Task: estimate the GGA-PBEsol result for BiSbIn2O6 (space group Pmn21) (+2% uniaxial strain along [001]).
Answer: static dielectric constant κ 58.8

Task: estimate the r²SCAN result for Sn2Se3 (space group C2/m).
Answer: electronic density of states near the Fermi level (within about 0.4 eV) 0.389 states/eV per atom

Q: What does LDA give for ordered CuAlS1.5Te0.5 (space group C2) (ε_biax = +0.75% in the (100) plane)?
A: The volume is 19.7 Å³/atom.

Task: estimate the mBEEF result for RuRh2Zn (space group P4/mmm).
Answer: electronic density of states near the Fermi level (within about 0.2 eV) 0.617 states/eV per atom and average vF 4.811 10⁵ m/s